DFT results

formula; space group; case; functional; result
Ga6La(101); P4/nbm, tetragonal; 7.1 Å thick; HSE06; work function Φ 4.18 eV
stibnite antimony trisulfide; Pnma, orthorhombic; isolated sheet, 2-layer-thick film; r2SCAN+D3(BJ); CBM depth below vacuum 4.06 eV
Co3Ag3Cu2; R3m; Mn substituting for Cu (next to 6 Co and 6 Cu), 12.5% Mn; PBEsol; "average DOS within approximately ±0.4 eV of the Fermi level 0.730 states/eV per atom; degree of spin polarisation around EF -50.15 %; cell spin magnetic moment 23.09 μB; maximum site-projected spin moment 3.094 μB"
NNb3Si; Cmcm, orthorhombic; -; MACE-MPA-0 (machine-learned potential); bulk modulus K 235 GPa